With LDA, we obtain for TaZr2 [P6/mmm, no. 191] (remark: without LO-TO splitting) a highest zone-center phonon of 186 cm⁻¹.
With r²SCAN+D3(BJ), we obtain for Ti3S2Se4 [P3m1, no. 156] a density of states within about 0.2 eV of the Fermi level of 0.199 states/eV per atom.
Calculations on K2RbOBr [P4/mmm, no. 123] with GAM yield a lowest optical phonon at the zone centre (negative if imaginary) of 16.16 cm⁻¹.
With HSE06, we obtain for Y2InAlS6 [R3] a theoretical band gap of 2.92 eV.
With MACE-MPA-0+D3(BJ) (machine-learned potential), we obtain for Hf2N2S [Immm, no. 71] a formation energy of -1.87 eV per atom.
With HSE06, we obtain for InAl3P2Sb2 [R3m] (+1.5% biaxial strain in the (0001) plane) a volume of 26.6 Å³ per atom.
With r²SCAN, we obtain for Cd3HgSe4 [R3m, no. 160] a volume of 29.0 Å³ per atom.
With MACE-MPA-0+D3(BJ) (machine-learned potential), we obtain for CaCdSn3O8 [Cm, no. 8] a lowest optical phonon at the zone centre (negative if imaginary) of 100.5 cm⁻¹.
Calculations on M-YTaO4 [C2/c] (at 4.5 GPa) with GGA-PBEsol yield a lowest optical phonon at the zone centre (negative if imaginary) of 119.9 cm⁻¹.
With optB88-vdW, we obtain for Ta6Mn4CoPd [I4/mmm, no. 139] a density of states within about 0.4 eV of the Fermi level of 0.767 states/eV per atom, a spin polarisation near the Fermi level of 3.05 % and a largest spin moment on one atom of 1.204 μB.
With evGW0@PBEsol, we obtain for RbKCa2Sb2 [P4mm, no. 99] a theoretical smallest direct gap of 2.479 eV.
Calculations on Li2CaLa3Co3Cu3 [C2, no. 5] with HSE06 (remark: doubtful: this method may have relaxed the cell to another structure than the given one) yield a formation energy of 0.23 eV per atom.
Calculations on Zr4InN2S [P-6m2, no. 187] with SevenNet-0 (machine-learned potential) yield a volume of 16.4 Å³ per atom.
Calculations on Ga3BP4 [Pmm2, no. 25] with AFQMC yield a cohesive energy of 4.009 eV/atom.
Calculations on Ge2C3 [R3m, no. 160] with r²SCAN yield a formation energy of 0.67 eV per atom.
With B3LYP, we obtain for ZrSi2C3 [Imm2, no. 44] ((100)-plane biaxial strain: -1.2%) a theoretical smallest direct gap of 1.635 eV.